{"compound": "Zr2CuS4", "space_group": "I41/amd", "system": "Cd at the Cu position, on 1 of 4 sublattice sites", "method": "optPBE-vdW", "substitution energy E_sub [eV]": 0.47}
{"compound": "ZrPd2Sb", "space_group": "P63/mmc", "system": "Ge at the Sb position, on 1 of 8 sublattice sites", "method": "DFT (LDA)", "remark": "doubtful: it includes the strain energy of another functional's geometry", "substitution energy E_sub [eV]": -0.03}
{"compound": "NbMo2Se2Te4", "space_group": "P3m1", "system": "Sb at the Te position (site 3 of 4), on 1 of 16 sublattice sites", "method": "rev-vdW-DF2", "remark": "doubtful: it includes the strain energy of another functional's geometry", "substitution energy E_sub [eV]": 1.11}
{"compound": "Li6S2Se", "space_group": "C2/m", "system": "As at the S position, on 1 of 8 sublattice sites", "method": "MACE-MPA-0 (machine-learned potential)", "substitution energy E_sub [eV]": 2.72}
{"compound": "ordered Mg0.25Cd0.75Te", "space_group": "P-43m", "system": "Sb at the Te position, on 1 of 16 sublattice sites", "method": "DFT (PBEsol)", "remark": "doubtful", "substitution energy E_sub [eV]": 1.75}
{"compound": "RuIr", "space_group": "I41/amd", "system": "Pt at the Ir position, on 1 of 16 sublattice sites", "method": "PET-OMat-S (machine-learned potential)", "substitution energy E_sub [eV]": 0.15}
{"compound": "damiaoite (PtIn2)", "system": "Mn at the Pt position, on 1 of 8 sublattice sites", "method": "DFT (r2SCAN)", "substitution energy E_sub [eV]": 2.20}
{"compound": "monoclinic lanthanum tantalate", "system": "Sn at the Ta position, on 1 of 4 sublattice sites", "method": "DFT (PBEsol)", "substitution energy E_sub [eV]": 6.76}
{"compound": "ordered Hf2.5Zr0.5C2N", "space_group": "P3m1", "system": "P at the C position (site 1 of 4), on 1 of 16 sublattice sites", "method": "hybrid DFT (HSE06)", "substitution energy E_sub [eV]": 1.72}
{"compound": "CaLa2CoO6", "space_group": "R-3", "system": "Zr at the La position, on 1 of 8 sublattice sites", "method": "vdW-DF-C09", "remark": "doubtful: it includes the strain energy of another functional's geometry", "substitution energy E_sub [eV]": 0.03}
{"compound": "KHBrI", "space_group": "Pm", "system": "Cl at the I position, on 1 of 8 sublattice sites", "method": "rVV10", "remark": "doubtful: it includes the strain energy of another functional's geometry", "substitution energy E_sub [eV]": -0.76}
{"compound": "IrCo4Cu3Al8", "space_group": "Pmm2", "system": "Li at the Cu position (next to 8 Al, 5 Cu and 1 Ir), on 1 of 6 sublattice sites", "method": "DFT (r2SCAN)", "remark": "doubtful", "substitution energy E_sub [eV]": 0.08}
{"compound": "In2SiO5", "space_group": "P-1", "system": "Ga at the In position (site 4 of 4), on 1 of 8 sublattice sites", "method": "DFT (r2SCAN)", "substitution energy E_sub [eV]": -0.39}
{"compound": "BeGePAs", "space_group": "I212121", "system": "Bi at the P position, on 1 of 16 sublattice sites", "method": "DFT (r2SCAN)", "substitution energy E_sub [eV]": 1.65}
{"compound": "Ir2Cu3Al5", "space_group": "C2/m", "system": "Pd at the Cu position (10-fold site), on 1 of 12 sublattice sites", "method": "hybrid DFT (HSE06)", "substitution energy E_sub [eV]": -1.21}
{"compound": "TaWSe4", "space_group": "P-6m2", "system": "Mo at the W position, on 1 of 4 sublattice sites", "method": "r²SCAN+rVV10", "substitution energy E_sub [eV]": -0.46}
{"compound": "CuAl2-type AgIn2", "system": "Mo at the In position, on 1 of 16 sublattice sites", "method": "DFT (PBEsol)", "substitution energy E_sub [eV]": 2.60}
{"compound": "rhombohedral bismuth ferrite", "system": "Sc at the Fe position, on 1 of 8 sublattice sites", "method": "DFT (r2SCAN)", "substitution energy E_sub [eV]": -5.11}
{"compound": "Ba2Pd4SbBi3", "space_group": "C222", "system": "Cd substituting for Pd (site 2 of 3), 1 in 12", "method": "DFT (PBEsol)", "substitution energy E_sub [eV]": 0.42}
{"compound": "Sc3S4", "space_group": "Cmmm", "system": "Lu at the Sc position (site 2 of 2), on 1 of 12 sublattice sites", "method": "DFT (r2SCAN)", "substitution energy E_sub [eV]": -0.18}
{"compound": "BaAu12", "space_group": "C2/m", "system": "In at the Au position (site 2 of 3), on 1 of 24 sublattice sites", "method": "DFT (PBEsol)", "substitution energy E_sub [eV]": -0.53}
{"compound": "Ga5AlSn", "space_group": "P4/mmm", "system": "In at the Sn position, on 1 of 4 sublattice sites", "method": "hybrid DFT (HSE06)", "remark": "doubtful: it includes the strain energy of another functional's geometry", "substitution energy E_sub [eV]": -0.12}
{"compound": "beta-strontium orthosilicate", "system": "Ag at the Si position, on 1 of 4 sublattice sites", "method": "DFT (r2SCAN)", "substitution energy E_sub [eV]": 12.72}
{"compound": "Zr6Bi2As", "space_group": "P31m", "system": "Hf substituting for Zr (11-fold site), 1 in 18", "method": "DFT (PBEsol)", "substitution energy E_sub [eV]": 0.42}
{"compound": "wurtzite indium nitride", "space_group": "P63mc", "system": "Sb at the N position, on 1 of 18 sublattice sites", "method": "WC", "remark": "doubtful: it includes the strain energy of another functional's geometry", "substitution energy E_sub [eV]": 2.71}
{"compound": "Ti5Se4", "space_group": "I4/m", "system": "Ru substituting for Ti (7-fold site), 1 in 15", "method": "DFT (r2SCAN)", "substitution energy E_sub [eV]": 1.53}
{"compound": "La2Pt4AlSi3", "space_group": "C222", "system": "Pb substituting for Si (4-fold site), 1 in 9", "method": "DFT (r2SCAN)", "substitution energy E_sub [eV]": 1.36}
{"compound": "ordered Mg0.5Zn0.5Se", "space_group": "I-42d", "system": "Sb at the Mg position, on 1 of 8 sublattice sites", "method": "DFT (LDA)", "remark": "doubtful: it includes the strain energy of another functional's geometry", "substitution energy E_sub [eV]": 4.27}
{"compound": "Sn2Ge5Se2Te5", "space_group": "Cm", "system": "Sb at the Se position (next to 6 Ge), on 1 of 6 sublattice sites", "method": "WC", "remark": "doubtful: it includes the strain energy of another functional's geometry", "substitution energy E_sub [eV]": 0.98}
{"compound": "Mg4Pt2InAl", "space_group": "P-6m2", "system": "Cd substituting for In, 1 in 4", "method": "DFT (PBEsol)", "substitution energy E_sub [eV]": 0.51}
{"compound": "In3Ga3PSb5", "space_group": "Cm", "system": "Cd at the In position (next to 1 P and 3 Sb), on 1 of 9 sublattice sites", "method": "DFT (r2SCAN)", "substitution energy E_sub [eV]": 0.49}
{"compound": "ordered MoAs0.5P0.5", "space_group": "P-6m2", "system": "Mn at the Mo position, on 1 of 18 sublattice sites", "method": "SevenNet-l3i5 (machine-learned potential)", "substitution energy E_sub [eV]": 0.47}